Calculated properties

* gaseous Co(CO)2(NO), name: dicarbonyl(nitrosyl)cobalt: B2GP-PLYP-D3(BJ)//ωB97X-D3(BJ) (remark: not checked against measurements) adiabatic ionization energy 7.30 eV, vertical electron affinity 1.00 eV, adiabatic electron affinity 1.67 eV, anion vertical detachment energy 1.83 eV